Computed values

crystal, symmetry, lab value, theory, formation enthalpy [eV atom⁻¹]
Cs2(NO3)F, Cm, -, r2SCAN meta-GGA, -1.54
3R-tungsten diselenide, R3m, "WSe2 (P63/mmc): formation enthalpy = -190.2 kJ/mol (298.15 K, third-law evaluation of vapour pressures at 1173-1423 K, uncertainty 10 kJ/mol, Knudsen effusion)", optB86b-vdW, -0.55
LiRaF3, R-3m, -, r²SCAN+rVV10, -3.78
ThCuPO, P4/nmm, -, HSE06 hybrid DFT, -2.13
BiHfOF5, P2_1/m, -, r2SCAN meta-GGA, -3.21
ZrCu3Hg5, I4mm, -, r²SCAN+rVV10, 0.04
BaLaIn2, I4/mmm, -, r2SCAN meta-GGA, -0.57
ThRh2Ge2, I4/mmm, -, r2SCAN meta-GGA, -0.92
iodine monochloride, P6_3/m, ICl (P21/c): formation enthalpy = -8.4 kcal/mol (298 K), r²SCAN+D4, -0.17
zirconium diarsenide, P4/nmm, -, r2SCAN meta-GGA, -0.93
TlSeCN, P4/nmm, -, r²SCAN+rVV10, 0.13
Hf2NbHS6, R3m, -, r²SCAN+rVV10, -1.44
Li2LaSn, Fm-3m, -, DFT (PBE), -0.49
Sr3Pd3GeP2, P-6m2, -, r²SCAN+rVV10, -0.98
CdBi2Se, P6_3/mmc, -, r²SCAN+rVV10, -0.22
BaCaSnS4, I-4, -, vdW-DF-cx, -1.40